Calculated properties

GaLaSe$_2$ in Pmn2$_1$
functional: HSE06
formation energy from the elements: -1.55 eV atom⁻¹

Ga2AlP2N in I-4m2
functional: mBJ
calculated smallest direct gap: 1.545 eV

AgCdCl$_3$ in P-31m
functional: PBEsol
remark: doubtful
directional harmonic mean hole mass ⟨1/m$_h$*⟩⁻¹: 1.300 m0

Cu$_2$HgSSe$_2$SiTe in Cm
functional: HSE06
volume per atom: 23.1 Å^3/atom